crystal; case; functional; net Bader charge of the reacting Sb atom at the saddle point [e]; net Bader charge of the reacting In atom at the saddle point [e]; net Bader charge of the reacting Ga atom at the saddle point [e]; net Bader charge of the reacting C atom at the saddle point [e]
clean (110) face of InSb; "reaction Ga(C2H5)3(g) → Ga(C2H5)2* + C2H5* (dissociative adsorption; Ga(C2H5)2 goes to the Sb atom and C2H5 to the In atom) at two bonded surface atoms (bare In and bare Sb), 1.80 nm² slab cell"; r²SCAN+rVV10; -0.62; 0.63; 1.07; -0.36